| Crystal | Space group | Case | Method | Remark | Change in the relaxed work of separation per Os atom (its segregation energy from the crystal to the new surface, negative if it embrittles) [eV] | Relative change in the relaxed work of separation (from the pure crystal's) [%] |
|---|---|---|---|---|---|---|
| Rh (rhodium) | Fm-3m, No. 225 | decohesion at a (111) layer of osmium atoms substituting for rhodium, 4.0 Os atoms/nm² (1 per 4 primitive surface cells), charge-neutral supercell, cleaved between atomic layers 2.19 Å apart | r2SCAN+rVV10 on r2SCAN geometries | the same calculation in r2SCAN missed its lab check; r2SCAN probably overstates the clean faces' magnetism | 0.39 | 4.7 |